First-principles data

formula	space group	case	method	remark	result
O2 adsorbed on Ir(111) precovered with 1.9 hfac per nm²	-	1.61 nm² cell, hfac: hexafluoroacetylacetonate	RPBE//rev-vdW-DF2	the same calculation in rev-vdW-DF2 missed its lab check on clean surfaces	surface binding energy of the adsorbate, Eb (negative if bound) -0.52 eV
gaseous BMe2Cl	-	name: chlorodimethylborane	G0W0@ωB97X-D3(BJ)//ωB97X-D3(BJ)	not checked against measurements	electron binding energy of occupied level 10, numbered downward from the highest with degenerate levels taken together 22.6 eV; electron binding energy of occupied level 11, numbered downward from the highest with degenerate levels taken together 23.3 eV; electron binding energy of occupied level 12, numbered downward from the highest with degenerate levels taken together 25.4 eV
bilayer of H-WSeTe (Se-W-Te from the bottom) in AbA BcB stacking	-	bottom-up stacking notation, uppercase anions	HSE06 on r²SCAN+rVV10 geometries	not checked against measurements	computed band-gap energy 1.17 eV
beta-gallium oxide	#12	Al_Ga–Li_Ga center, charge 0, spin 1, on the Ga site with 4 O at a mean 1.84 Å and the Ga site with 6 O at a mean 2.00 Å, about C1 symmetry	r²SCAN on HSE06 geometries	-	total aluminum spin population -0.01 electrons; total gallium spin population -0.04 electrons; total lithium spin population -0.01 electrons; total oxygen spin population 2.06 electrons